Calculations on the (012) facet of Lu3CuO6 [P-1] (outermost layer O, subsurface O and LuO) with DFT-r2SCAN yield a γ_surf of 1.27 J/m^2.
With r2SCAN+rVV10, we obtain for the (100) facet of Ba3P4 [Fdd2] (outermost layer P, subsurface P and Ba) a γ_surf of 0.58 J/m^2.
Calculations on the (100) surface of BaBeF4 [Pnma] (ending in Ba over F) with DFT-r2SCAN yield a γ_surf of 0.66 J/m^2.
Calculations on the (311) facet of R-Nb2O5 [C2/m] (outermost layer half a layer of O, subsurface half a layer of Nb, half a layer of O and O) with DFT-r2SCAN yield a γ_surf of 0.62 J/m^2.
Calculations on the (010) facet of beta-Rb2C2O4 (outermost layer RbO, subsurface C) with DFT-r2SCAN yield a γ_surf of 0.31 J/m^2.
With DFT-r2SCAN, we obtain for the (100) facet of Zr6Pb2O [P4/mnc] (outermost layer Zr, subsurface half a layer of Zr and Zr2Pb2O) a γ_surf of 1.41 J/m^2.
Calculations on the (100) surface of MgO [Fm-3m] (ending in MgO over MgO) with DFT-r2SCAN yield a γ_surf of 1.09 J/m^2. In experiments on it, the surface energy is 1.15 J/m² ((100) face, 293 K, effective fracture surface energy, may include plastic work, cleavage).
Calculations on the (011) surface of C14H28CoN2O12 [P-1] (ending in HO2 over H) with r2SCAN+U+rVV10 yield a γ_surf of 0.30 J/m^2.
Calculations on the (20-1) facet of La4N2Se2S [C2/m] (outermost layer half a layer of S, subsurface La) with DFT-r2SCAN yield a γ_surf of 0.60 J/m^2.
Calculations on the (10-2) facet of SbAs3Se6 [P2_1/m] (outermost layer Se, subsurface Sb) with r2SCAN+rVV10 yield a γ_surf of 0.20 J/m^2.
With r2SCAN+U, we obtain for the (110) facet of CaV3O7 [Pnma] (outermost layer O, subsurface V) a γ_surf of 0.94 J/m^2.
With DFT-r2SCAN, we obtain for the (001) facet of BiAl(BO3)2 [C2] (outermost layer half a layer of Bi, subsurface O) a γ_surf of 0.93 J/m^2.
With DFT-r2SCAN, we obtain for the (001) facet of Cu2CdSiS4 [I-42m] (outermost layer half a layer of Cu, subsurface 2 S) a γ_surf of 0.39 J/m^2.
With r2SCAN+U, we obtain for the (001) facet of goethite (FeO(OH)) (outermost layer H, subsurface half a layer of O, half a layer of O and Fe) a γ_surf of 1.17 J/m^2. When FeO(OH) (lepidocrocite (γ), Cmcm) is measured, the mean surface energy is 0.62 J/m² (surface enthalpy, unhydrated surface).
With r2SCAN+rVV10, we obtain for the (010) facet of Mg2ZnTe3 [Cc] (outermost layer MgZnTe2, subsurface MgTe) a γ_surf of 0.44 J/m^2.
Calculations on the (112) facet of scheelite-type AgTcO4 (outermost layer O, subsurface O, O and O) with DFT-r2SCAN yield a γ_surf of 0.25 J/m^2.
Calculations on the (001) facet of CuAl [Pmma] (outermost layer Al, subsurface Cu) with DFT-r2SCAN yield a γ_surf of 1.05 J/m^2.
With DFT-r2SCAN, we obtain for the (001) surface of WMo3 [P4/mmm] (ending in half a plane of Mo over Mo and W) a γ_surf of 3.38 J/m^2.
With DFT-r2SCAN, we obtain for the (0001) surface of Y2CoRu3 [R-3m] (ending in half a plane of Co over Y) a γ_surf of 1.83 J/m^2.
With DFT-r2SCAN, we obtain for the (101) surface of SrIrIn5 [P4/mmm] (ending in half a plane of Sr over In) a γ_surf of 0.82 J/m^2.
Calculations on the (101) facet of K3Cu2F7 [I4/mmm] (outermost layer half a layer of F, subsurface CuF, F and K) with DFT-r2SCAN yield a γ_surf of 0.50 J/m^2.
With DFT-r2SCAN, we obtain for the (001) facet of Ba2CrO5 [C2/m] (outermost layer O, subsurface CrO) a γ_surf of 0.27 J/m^2.
Calculations on the (010) facet of VS [Cmcm] (outermost layer S, subsurface 2 V) with DFT-r2SCAN yield a γ_surf of 1.22 J/m^2.
Calculations on the (10-10) facet of YAuSi [P6_3/mmc] (outermost layer half a layer of Y, subsurface AuSi) with DFT-r2SCAN yield a γ_surf of 1.72 J/m^2.